crystal & symmetry & theory & result \\
\hline
Hf$_2$Zn$_2$C & R$\bar{3}$m, #166 & r²SCAN & N(E$_F$) including spin-orbit coupling 0.30 per eV per atom; cohesive energy with SOC 4.96 eV/atom \\
Mg$_2$CoGa$_3$ & Cmcm, #63 & r²SCAN & elastic constant C$_{44}$ 54.3 GPa; elastic constant C$_{55}$ 25.5 GPa; elastic constant C$_{66}$ 55.4 GPa \\
CaMgBi$_3$ & Pbcm, #57 & r2SCAN+rVV10 & d$_{NN}$(Mg–Bi) 2.98 Å; Bi–Bi nearest-neighbor distance 3.14 Å; d$_{NN}$(Ca–Bi) 3.24 Å \\
Ca4CuAu3 & Pmm2 & r²SCAN & real part of the dielectric function at 633 nm -4.4; imaginary relative permittivity (2nk) at 633 nm 8.9 \\
Y2Al2Sn & P4/mbm & r²SCAN & average partial charge on yttrium by Bader partitioning 1.46 e; average partial charge on aluminum by Bader partitioning -0.78 e; average partial charge on tin by Bader partitioning -1.37 e \\
ordered VW$_{2.5}$Mo$_{2.5}$ & C2/m, #12 & r²SCAN & mean atomic volume 15.3 Å³ per atom \\
La$_6$Bi$_2$AsTe$_3$ & C2/m, #12 & r2SCAN+rVV10 & elastic constant C$_{11}$ 133 GPa; elastic constant C$_{12}$ 18.3 GPa; elastic constant C$_{13}$ 22.8 GPa; elastic constant C$_{22}$ 101 GPa; elastic constant C$_{23}$ 59.3 GPa; elastic constant C$_{33}$ 93.8 GPa \\
InCr5Se8 & C2/m & r²SCAN & m*$_h$ (16° off [10$\bar{1}$]) 0.65 m₀; hole effective mass along b 2.2 m₀; m*$_h$ (24° off [101]) 5.3 m₀ \\